{"formula": "Hf0.5Zr0.5O2:Ge (Pca2₁, Ge on 6.25% of cation sites)", "case": "coherently strained (111) film, 0% biaxial, disorder represented by one Hf15Zr15Ge2O64 quasirandom cell, single ferroelectric domain, 1-axis long, 3-axis parallel to the fluorite-referenced polarization", "xc": "DFT (LDA)", "remark": "not checked against measurements", "piezoelectric strain coefficient d33,f of a clamped thin film, normal to the film plane [pm/V]": -2.44}
{"formula": "wurtzite-type AlN with zinc substituted on 16.7% and zirconium on 16.7% of the cation sites", "case": "film orientation (0001), -1% biaxial strain, single quasi-random Al32Zn8Zr8N48 supercell, mono-domain", "xc": "r²SCAN+rVV10", "remark": "this method missed its lab check", "piezoelectric strain coefficient d33,f of a clamped thin film, normal to the film plane [pm/V]": 6.27}
{"formula": "wurtzite-type AlN with magnesium substituted on 8.33% and titanium on 8.33% of the cation sites", "case": "film orientation (0001), -2% biaxial strain, single quasi-random Al40Mg4Ti4N48 supercell, mono-domain", "xc": "DFT-PBEsol", "remark": "the same calculation in r2SCAN+rVV10 missed its lab check", "piezoelectric strain coefficient d33,f of a clamped thin film, normal to the film plane [pm/V]": 4.26}
{"formula": "wurtzite-structure Al0.75Sc0.25N with 6.25% cation-site occupancy by hafnium and 2.08% charge-compensating metal-site vacancies", "case": "film orientation (0001), 0% biaxial strain, single quasi-random Al32Sc12Hf3N48 supercell, mono-domain", "xc": "r²SCAN+rVV10", "remark": "this method missed its lab check", "piezoelectric strain coefficient d33,f of a clamped thin film, normal to the film plane [pm/V]": 12.39}
{"formula": "wurtzite GaN with Zn on 8.33% of the cation sites and Si on 8.33% of the cation sites", "case": "(0001) film at 0% biaxial strain, one quasi-random Ga40Zn4Si4N48 cell, single domain", "xc": "DFT (LDA)", "remark": "the same calculation in r2SCAN+rVV10 missed its lab check", "piezoelectric strain coefficient d33,f of a clamped thin film, normal to the film plane [pm/V]": 1.95}
{"formula": "wurtzite GaN with Sc on 41.7% of the cation sites", "case": "(0001) film at 0% biaxial strain, one quasi-random Ga28Sc20N48 cell, single domain", "xc": "r²SCAN+rVV10", "remark": "this method missed its lab check", "piezoelectric strain coefficient d33,f of a clamped thin film, normal to the film plane [pm/V]": 9.93}
{"formula": "Mg-doped polar orthorhombic HfO2 (Pca2₁) with Mg on 3.12% of cation sites and charge-compensating vacancies on 1.56% of O sites", "case": "coherently strained (111) film, +2% biaxial, disorder represented by one Hf31MgO63 quasirandom cell, single ferroelectric domain, 1-axis long, 3-axis parallel to the fluorite-referenced polarization", "xc": "r²SCAN+rVV10", "remark": "not checked against measurements", "piezoelectric strain coefficient d33,f of a clamped thin film, normal to the film plane [pm/V]": -0.03}
{"formula": "In-doped polar orthorhombic HfO2 (Pca2₁) with In on 6.25% of cation sites and charge-compensating vacancies on 1.56% of O sites", "case": "coherently strained (001) film, 0% biaxial, disorder represented by one Hf30In2O63 quasirandom cell, single ferroelectric domain, 1-axis long, 3-axis parallel to the fluorite-referenced polarization", "xc": "DFT-PBEsol", "remark": "not checked against measurements", "piezoelectric strain coefficient d33,f of a clamped thin film, normal to the film plane [pm/V]": -2.96}
{"formula": "hexagonal wurtzite GaN", "case": "monodomain (0001) layer at a biaxial strain of +2%", "xc": "DFT-r2SCAN", "remark": "not checked against measurements", "piezoelectric strain coefficient d33,f of a clamped thin film, normal to the film plane [pm/V]": 2.67}
{"formula": "wz-GaN with a cation-site Lu concentration of 8.33%", "case": "film orientation (0001), +3% biaxial strain, single quasi-random Ga44Lu4N48 supercell, mono-domain", "xc": "DFT (LDA)", "remark": "the same calculation in r2SCAN+rVV10 missed its lab check", "piezoelectric strain coefficient d33,f of a clamped thin film, normal to the film plane [pm/V]": 5.51}
{"formula": "HfO2 in the polar orthorhombic Pca2_1 phase", "case": "(111) film, +2% biaxial strain, single domain, axis 1 = long axis, axis 3 ∥ P (fluorite reference)", "xc": "r²SCAN+rVV10", "remark": "not checked against measurements", "piezoelectric strain coefficient d33,f of a clamped thin film, normal to the film plane [pm/V]": -1.06}
{"formula": "Hf0.5Zr0.5O2 in the polar orthorhombic Pca2_1 phase", "case": "coherently strained (111) film, +2% biaxial, disorder represented by one Hf16Zr16O64 quasirandom cell, single ferroelectric domain, 1-axis long, 3-axis parallel to the fluorite-referenced polarization", "xc": "DFT-PBEsol", "remark": "not checked against measurements", "piezoelectric strain coefficient d33,f of a clamped thin film, normal to the film plane [pm/V]": -1.10}
{"formula": "Gd-doped polar orthorhombic HfO2 (Pca2₁) with Gd on 6.25% of cation sites and charge-compensating vacancies on 1.56% of O sites", "case": "coherently strained (111) film, +1% biaxial, disorder represented by one Hf30Gd2O63 quasirandom cell, single ferroelectric domain, 1-axis long, 3-axis parallel to the fluorite-referenced polarization", "xc": "r²SCAN+rVV10", "remark": "not checked against measurements", "piezoelectric strain coefficient d33,f of a clamped thin film, normal to the film plane [pm/V]": -1.46}
{"formula": "polar orthorhombic (Pca21) Hf0.75Zr0.25O2 with Al on 12.5% of the cation sites and compensating vacancies on 3.12% of the O sites", "case": "stress-free, one quasi-random Hf21Zr7Al4O62 cell, single domain, axis 1 the long one and 3 along the polarization as counted from fluorite", "xc": "DFT-HSE06", "remark": "not checked against measurements", "d33,f (clamped film, along c) [pm/V]": -8.07}
{"formula": "polar orthorhombic (Pca21) Hf0.5Zr0.5O2 with Ba on 3.12% of the cation sites and compensating vacancies on 1.56% of the O sites", "case": "(111) film at +2% biaxial strain, one quasi-random Zr16Hf15BaO63 cell, single domain, axis 1 the long one and 3 along the polarization as counted from fluorite", "xc": "r²SCAN+rVV10", "remark": "not checked against measurements", "piezoelectric strain coefficient d33,f of a clamped thin film, normal to the film plane [pm/V]": -1.75}
{"formula": "wz-ZnO with a cation-site Mg concentration of 66.7%", "case": "film orientation (0001), -3% biaxial strain, single quasi-random Mg32Zn16O48 supercell, mono-domain", "xc": "DFT-r2SCAN", "remark": "the same calculation in r2SCAN+rVV10 missed its lab check", "piezoelectric strain coefficient d33,f of a clamped thin film, normal to the film plane [pm/V]": 4.60}
{"formula": "La-doped polar orthorhombic ZrO2 (Pca2₁) with La on 6.25% of cation sites and charge-compensating vacancies on 1.56% of O sites", "case": "coherently strained (111) film, +2% biaxial, disorder represented by one Zr30La2O63 quasirandom cell, single ferroelectric domain, 1-axis long, 3-axis parallel to the fluorite-referenced polarization", "xc": "r²SCAN+rVV10", "remark": "not checked against measurements", "piezoelectric strain coefficient d33,f of a clamped thin film, normal to the film plane [pm/V]": -1.47}
{"formula": "Ca-doped polar orthorhombic Hf0.5Zr0.5O2 (Pca2₁) with Ca on 6.25% of cation sites and charge-compensating vacancies on 3.12% of O sites", "case": "coherently strained (001) film, -2% biaxial, disorder represented by one Hf15Zr15Ca2O62 quasirandom cell, single ferroelectric domain, 1-axis long, 3-axis parallel to the fluorite-referenced polarization", "xc": "DFT-PBEsol", "remark": "not checked against measurements", "piezoelectric strain coefficient d33,f of a clamped thin film, normal to the film plane [pm/V]": -1.46}
{"formula": "wurtzite Al0.75Sc0.25N with O on 6.25% of the anion sites and compensating vacancies on 2.08% of the cation sites", "case": "(0001) film at +1% biaxial strain, one quasi-random Al35Sc12N45O3 cell, single domain", "xc": "DFT-PBEsol", "remark": "the same calculation in r2SCAN+rVV10 missed its lab check", "piezoelectric strain coefficient d33,f of a clamped thin film, normal to the film plane [pm/V]": 11.98}
{"formula": "wz-AlN with a cation-site B concentration of 16.7%", "case": "film orientation (0001), -1% biaxial strain, single quasi-random Al40B8N48 supercell, mono-domain", "xc": "r²SCAN+rVV10", "remark": "this method missed its lab check; functionals disagree widely", "piezoelectric strain coefficient d33,f of a clamped thin film, normal to the film plane [pm/V]": 1.81}
{"formula": "wurtzite AlN with Gd on 16.7% of the cation sites", "case": "(0001) film at +2% biaxial strain, one quasi-random Al40Gd8N48 cell, single domain", "xc": "DFT-PBEsol", "remark": "the same calculation in r2SCAN+rVV10 missed its lab check", "piezoelectric strain coefficient d33,f of a clamped thin film, normal to the film plane [pm/V]": 8.79}
{"formula": "polar orthorhombic (Pca21) Hf0.5Zr0.5O2 with Ga on 12.5% of the cation sites and compensating vacancies on 3.12% of the O sites", "case": "(111) film at +2% biaxial strain, one quasi-random Hf14Zr14Ga4O62 cell, single domain, axis 1 the long one and 3 along the polarization as counted from fluorite", "xc": "r²SCAN+rVV10", "remark": "not checked against measurements; the polar phase is strongly distorted", "piezoelectric strain coefficient d33,f of a clamped thin film, normal to the film plane [pm/V]": 1.31}
{"formula": "polar orthorhombic (Pca21) ZrO2 with Al on 9.38% of the cation sites and V on 9.38% of the cation sites", "case": "stress-free, one quasi-random Zr26Al3V3O64 cell, single domain, axis 1 the long one and 3 along the polarization as counted from fluorite", "xc": "DFT-r2SCAN", "remark": "not checked against measurements; the polar phase is strongly distorted; functionals disagree widely", "d33,f (clamped film, along c) [pm/V]": -11.95}
{"formula": "wurtzite GaN with Mg on 8.33% of the cation sites and Ti on 8.33% of the cation sites", "case": "(0001) film at +2% biaxial strain, one quasi-random Ga40Mg4Ti4N48 cell, single domain", "xc": "DFT-PBEsol", "remark": "the same calculation in r2SCAN+rVV10 missed its lab check", "piezoelectric strain coefficient d33,f of a clamped thin film, normal to the film plane [pm/V]": 4.71}
{"formula": "Sr-doped polar orthorhombic HfO2 (Pca2₁) with Sr on 3.12% of cation sites and charge-compensating vacancies on 1.56% of O sites", "case": "coherently strained (001) film, -2% biaxial, disorder represented by one Hf31SrO63 quasirandom cell, single ferroelectric domain, 1-axis long, 3-axis parallel to the fluorite-referenced polarization", "xc": "DFT-r2SCAN", "remark": "not checked against measurements", "piezoelectric strain coefficient d33,f of a clamped thin film, normal to the film plane [pm/V]": -1.67}
{"formula": "wz-AlN with a cation-site Sc concentration of 16.7%", "case": "film orientation (0001), +1% biaxial strain, single quasi-random Al40Sc8N48 supercell, mono-domain", "xc": "DFT-PBEsol", "remark": "not checked against measurements", "piezoelectric strain coefficient d33,f of a clamped thin film, normal to the film plane [pm/V]": 10.29}
{"formula": "Sc-doped polar orthorhombic ZrO2 (Pca2₁) with Sc on 6.25% of cation sites and charge-compensating vacancies on 1.56% of O sites", "case": "coherently strained (001) film, -1% biaxial, disorder represented by one Zr30Sc2O63 quasirandom cell, single ferroelectric domain, 1-axis long, 3-axis parallel to the fluorite-referenced polarization", "xc": "DFT (LDA)", "remark": "not checked against measurements", "piezoelectric strain coefficient d33,f of a clamped thin film, normal to the film plane [pm/V]": -3.22}
{"formula": "wurtzite-type AlN with calcium substituted on 16.7% and hafnium on 16.7% of the cation sites", "case": "film orientation (0001), -3% biaxial strain, single quasi-random Al32Ca8Hf8N48 supercell, mono-domain", "xc": "DFT (LDA)", "remark": "the same calculation in r2SCAN+rVV10 missed its lab check", "piezoelectric strain coefficient d33,f of a clamped thin film, normal to the film plane [pm/V]": 4.21}
{"formula": "HfO2 in the polar orthorhombic phase (space group Pca2_1, No. 29) with uncompensated V_O on 3.12% of O sites", "case": "Hf32O62 supercell, -2% biaxial strain in the (001) film plane, monodomain, long axis in direction 1 and fluorite-referenced polarization in direction 3", "xc": "DFT (LDA)", "remark": "not checked against measurements", "piezoelectric strain coefficient d33,f of a clamped thin film, normal to the film plane [pm/V]": -3.09}
{"formula": "Al-doped polar orthorhombic Hf0.5Zr0.5O2 (Pca2₁) with Al on 6.25% of cation sites and charge-compensating vacancies on 1.56% of O sites", "case": "coherently strained (001) film, +2% biaxial, disorder represented by one Hf15Zr15Al2O63 quasirandom cell, single ferroelectric domain, 1-axis long, 3-axis parallel to the fluorite-referenced polarization", "xc": "DFT (LDA)", "remark": "not checked against measurements", "piezoelectric strain coefficient d33,f of a clamped thin film, normal to the film plane [pm/V]": -5.05}
{"formula": "polar orthorhombic (Pca21) HfO2 with Ce on 6.25% of the cation sites", "case": "(111) film at 0% biaxial strain, one quasi-random Hf30Ce2O64 cell, single domain, axis 1 the long one and 3 along the polarization as counted from fluorite", "xc": "DFT (LDA)", "remark": "not checked against measurements", "piezoelectric strain coefficient d33,f of a clamped thin film, normal to the film plane [pm/V]": -1.82}
{"formula": "wz-AlN with a cation-site Y concentration of 8.33%", "case": "film orientation (0001), -3% biaxial strain, single quasi-random Al44Y4N48 supercell, mono-domain", "xc": "r²SCAN+rVV10", "remark": "this method missed its lab check", "piezoelectric strain coefficient d33,f of a clamped thin film, normal to the film plane [pm/V]": 2.84}